Simulation summary

PBEsol predicts that AsK3 [#225] (remark: without LO-TO splitting) has an ω_max(Γ) of 124 cm-1.
PBEsol predicts that AlAs4Ga3 [#121] (uniaxial strain ε = +2% along [100]) (remark: without LO-TO splitting) has an ω_max(Γ) of 350 cm-1.
PET-OMAD-S (machine-learned potential) gives Cs2I6PbSn [#83] (remark: without LO-TO splitting) an ω_max(Γ) of 109 cm-1.
PBE gives Mg4SeTe3 [#156] ((0001) in-plane biaxial strain of -0.5%) (remark: without LO-TO splitting) an ω_max(Γ) of 296 cm-1.
r²SCAN+rVV10 predicts that MgO4Sn3 [#99] (remark: without LO-TO splitting) has an ω_max(Γ) of 660 cm-1.
PET-OMat-S (machine-learned potential) gives Al3InN2P2 [#6] (remark: without LO-TO splitting) an ω_max(Γ) of 599 cm-1.
PBEsol gives AlAsO4 [#82] (remark: without LO-TO splitting) an ω_max(Γ) of 949 cm-1.
MACE-MPA-0 (machine-learned potential) predicts that O4TiV [#7] (remark: without LO-TO splitting) has an ω_max(Γ) of 742 cm-1.